Simulation summary

According to r²SCAN, CdInF5 (C2/c) has a donor level depth E_C − E_D (hydrogenic model) of 183.2 meV, an effective donor Bohr radius a_D of 5.7 Å and an effective static dielectric constant seen by a point charge of 8.3.

Experimentally, SrHfO3 (orthorhombic perovskite, Pnma) has a density of 7.6 g/cm³. According to r²SCAN+rVV10, SrHfO3 (Pnma) (no spin) has a theoretical density of 7.71 g/cm^3 and an atomisation energy per atom of 7.16 eV per atom.

According to r²SCAN, a Co6Fe5Ge(001) slab (Immm) has a surface energy per unit area of 2.24 J/m^2.

According to HSE06, Ga12Si36C36AsN11 (Cm) has a calculated bandgap of 3.30 eV.

According to r²SCAN, Pt3Th3Sb4 (I-43d) has a theoretical density of 11.99 g/cm^3, an energy relative to competing phases of -219 meV atom⁻¹ and an atomisation energy per atom of 5.78 eV per atom.

When Ge (Fd-3m) is measured, the density is 5.35 g/cm³ (diamond, 293 K) and the cohesive energy is 372 kJ/mol (0 K). According to r²SCAN+rVV10, Ge-I has a theoretical density of 5.34 g/cm^3, an energy relative to competing phases of -1 meV atom⁻¹ and an atomisation energy per atom of 4.06 eV per atom.

At the r²SCANh level, Ag24AsP7Se32 (Cm) shows an average volume per atom of 24.6 Å³ per atom.

According to r²SCAN, InCo2Zr2 (P4/mbm) has a K_0 of 123 GPa.

At the r²SCANh level, Hg7CdZn24S32 (Cm) shows an average volume per atom of 21.0 Å³ per atom.

At the r²SCAN+rVV10 level, a La3SrTe4(010) slab (Cmmm) shows a surface energy per unit area of 0.57 J/m^2.

According to r²SCAN0, FeCa16Si7O32 (P1) has a calculated bandgap of 3.43 eV.

According to r²SCAN, ScAsTe (P4/nmm) has an average volume per atom of 22.4 Å³ per atom.

According to r²SCAN, Pt4B3 (C2/c) has a theoretical density of 15.31 g/cm^3, an energy relative to competing phases of 63 meV atom⁻¹, an atomisation energy per atom of 6.08 eV per atom and a Fermi-level density of states of 0.25 per eV per atom.

According to r²SCAN+rVV10, AuHf3N (Pm-3m) has a theoretical density of 14.85 g/cm^3, an energy relative to competing phases of 115 meV atom⁻¹, an atomisation energy per atom of 6.78 eV per atom and a Fermi-level density of states of 0.47 per eV per atom.

According to r²SCAN+rVV10, Bi2Yb (Cmcm) has a shear modulus of 21 GPa and an elastic modulus of 55 GPa.

At the r²SCAN+rVV10 level, an AlGa2N3(100) slab (Cmc2_1) shows a surface energy per unit area of 2.21 J/m^2.